When Mo₂PSn [Pmn2₁] (constrained to the Mo₂AsP lattice) is calculated with PBEsol, the density of states N(E) averaged over approximately E_F ± 0.2 eV is 0.538 states/eV per atom. We ran PBEsol on AlMn₃V₂ [Cmmm] (remark: doubtful) and found that its density of states N(E) averaged over approximately E_F ± 0.2 eV is 0.613 states/eV per atom, its spin polarization near E_F is -72.62 %, its isotropic shear modulus μ (Hill approximation) is 118.0 GPa, its isotropic Young's modulus in the Voigt–Reuss–Hill (VRH) scheme is 299.6 GPa, its maximum spin magnetic moment on a single atom is 1.014 Bohr magnetons and its Poisson's ratio ν_H in the Hill approximation is 0.270. We ran rVV10 on Sn3S2SeTe3 [R3] and found that its density of states N(E) averaged over approximately E_F ± 0.2 eV is 0.461 states/eV per atom, its isotropic shear modulus μ (Hill approximation) is 7.56 GPa, its isotropic Young's modulus in the Voigt–Reuss–Hill (VRH) scheme is 20.89 GPa, its stiffness matrix element C11 is 53.66 GPa, its stiffness matrix element C12 is 29.47 GPa and its stiffness matrix element C13 is 24.13 GPa. We ran HSEsol on LiNi₅ [P4/mmm] and found that its density of states N(E) averaged over approximately E_F ± 0.2 eV is 0.403 states/eV per atom, its spin polarization near E_F is -46.50 % and its maximum spin magnetic moment on a single atom is 0.993 Bohr magnetons.